DFT results

crystal & space group & system & functional & surface energy [J/m²] \\
\hline
Ga4SbAs3 & P-43m, No. 215 & (3 3 1)-oriented surface & r2SCAN+rVV10 & 0.92 \\